1. MgHfFe4 (F-43m, no. 216), point defect Os_Fe, 1 in 16: PBEsol mean density of states in a window of roughly ±0.4 eV centred on E_F 0.819 states/eV per atom, spin polarization P close to the Fermi level 0.19 %, total spin magnetic moment of the cell 21.86 μ_B, highest spin moment of any atom 1.713 μ_B
2. Nb2IrRh (P4/mmm, no. 123), point defect Ni_Rh, 25% Ni: HSE06 mean density of states in a window of roughly ±0.4 eV centred on E_F 0.654 states/eV per atom
3. MgYSc4Se8 (R3m, no. 160), point defect S_Se (next to 1 Mg and 3 Sc), 1 in 16: HSE06 mean density of states in a window of roughly ±0.4 eV centred on E_F 0.399 states/eV per atom
4. Ba2SrFe2PbO9 (P-3m1, no. 164): PBEsol mean density of states in a window of roughly ±0.4 eV centred on E_F 0.291 states/eV per atom, spin polarization P close to the Fermi level -29.16 %, highest spin moment of any atom 2.921 μ_B
5. La2IrAu3Al4 (C222, no. 21): vdW-DF-C09 mean density of states in a window of roughly ±0.4 eV centred on E_F 0.586 states/eV per atom
6. Zr4GaPN2 (P-6m2, no. 187), neutral point defect Ga_N, 32-atom cell: r2SCAN mean density of states in a window of roughly ±0.4 eV centred on E_F 0.281 states/eV per atom
7. Nb3S4 (P6_3/m, no. 176), point defect Li_Nb, 1 in 12: LDA mean density of states in a window of roughly ±0.4 eV centred on E_F 0.418 states/eV per atom
8. YScInAl (P4mm), Cd substituting for In, 1 in 8: r2SCAN mean density of states in a window of roughly ±0.4 eV centred on E_F 0.552 states/eV per atom
9. NbVMo8Si6 (C2), neutral Nb-on-Mo antisite, 32-atom cell: optB86b-vdW mean density of states in a window of roughly ±0.4 eV centred on E_F 0.629 states/eV per atom
10. SrCa2Al (P4/mmm): r2SCAN mean density of states in a window of roughly ±0.4 eV centred on E_F 0.857 states/eV per atom
11. CaY2Au2AgIn3 (Imm2, no. 44): r2SCAN mean density of states in a window of roughly ±0.4 eV centred on E_F 0.412 states/eV per atom, G_VRH 31.94 GPa, Hill-averaged Young's modulus 84.19 GPa, Poisson's ratio from the Hill-averaged bulk and shear moduli 0.318, speed of sound (longitudinal, polycrystalline) 3.749 km s⁻¹, v_t (polycrystal) 1.936 km s⁻¹
12. ZrTiIr (C2/m): MS1 mean density of states in a window of roughly ±0.4 eV centred on E_F 0.728 states/eV per atom
13. ZrTaIr2Si2 (P2_1/m, no. 11), point defect Ge_Si (9-fold site), 1 in 8: r2SCAN+D3(BJ)-ATM+SOC mean density of states in a window of roughly ±0.4 eV centred on E_F 0.447 states/eV per atom
14. Ba2CaAu3Sn4 (P-4m2, no. 115), neutral point defect Ca_Ba, 30-atom cell: WC mean density of states in a window of roughly ±0.4 eV centred on E_F 0.507 states/eV per atom
15. Ca4MgAg (P4/mmm, no. 123), point defect In_Mg, 11.1% In: HSE06 mean density of states in a window of roughly ±0.4 eV centred on E_F 0.711 states/eV per atom
16. TiGa6 (P6_3/mmc, no. 194): HSE06 mean density of states in a window of roughly ±0.4 eV centred on E_F 0.332 states/eV per atom
17. A15 V3Au, point defect Mo_Au, 1 in 8: r2SCAN+SOC mean density of states in a window of roughly ±0.4 eV centred on E_F 1.215 states/eV per atom
18. Pd8InSn2 (Immm, no. 71), neutral point defect Pd_Sn, 33-atom cell: PBEsol mean density of states in a window of roughly ±0.4 eV centred on E_F 0.480 states/eV per atom
19. Zr3Ta4C7 (P1, no. 1): PBEsol mean density of states in a window of roughly ±0.4 eV centred on E_F 0.274 states/eV per atom
20. CrTi3C3N (Cm, no. 8): r2SCAN mean density of states in a window of roughly ±0.4 eV centred on E_F 0.218 states/eV per atom, highest spin moment of any atom 2.317 μ_B
21. Fe3Pt2Pd2Ni3 (P4mm, no. 99): PBEsol mean density of states in a window of roughly ±0.4 eV centred on E_F 1.061 states/eV per atom, spin polarization P close to the Fermi level -45.60 %, G_VRH 90.43 GPa, Hill-averaged Young's modulus 239.0 GPa, single-crystal elastic constant C11 379.1 GPa, single-crystal elastic constant C12 111.6 GPa
22. YCo4Ni8 (C2/m, no. 12), neutral point defect Va_Ni (14-fold site), 26-atom cell: r2SCAN+rVV10 mean density of states in a window of roughly ±0.4 eV centred on E_F 0.956 states/eV per atom, spin polarization P close to the Fermi level -66.01 %, total spin magnetic moment of the cell 23.69 μ_B, highest spin moment of any atom 1.945 μ_B
23. Mg3Ir2CuIn3 (P-62m, no. 189), point defect Li_Mg, 1 in 9: HSE06 mean density of states in a window of roughly ±0.4 eV centred on E_F 0.308 states/eV per atom
24. Ta2Mo3 (P4/mmm, no. 123), point defect Nb_Mo (site 2 of 4), 16.7% Nb: r2SCAN mean density of states in a window of roughly ±0.4 eV centred on E_F 0.733 states/eV per atom
25. TaPt2Pd (Pmmn, no. 59): HSE06 mean density of states in a window of roughly ±0.4 eV centred on E_F 0.337 states/eV per atom
26. Y2AgZn3Ga4 (P-4m2, no. 115): LDA mean density of states in a window of roughly ±0.4 eV centred on E_F 0.351 states/eV per atom
27. Ti4Co7Ge6 (Im-3m, no. 229): HLE17 mean density of states in a window of roughly ±0.4 eV centred on E_F 0.869 states/eV per atom
28. Mg5In (C2, no. 5): r2SCAN mean density of states in a window of roughly ±0.4 eV centred on E_F 0.380 states/eV per atom
29. La2NTe (Cccm, no. 66), neutral point defect Va_N, 32-atom cell: r2SCAN mean density of states in a window of roughly ±0.4 eV centred on E_F 0.588 states/eV per atom
30. CoAl3 (Cmcm, no. 63): MS1 mean density of states in a window of roughly ±0.4 eV centred on E_F 0.284 states/eV per atom
31. platinum sesquisulfide (C2/m, no. 12), point defect P_S (site 3 of 3), 1 in 18: rVV10 mean density of states in a window of roughly ±0.4 eV centred on E_F 0.262 states/eV per atom
32. Li3Tl (Fm-3m, no. 225): vdW-DF mean density of states in a window of roughly ±0.4 eV centred on E_F 0.394 states/eV per atom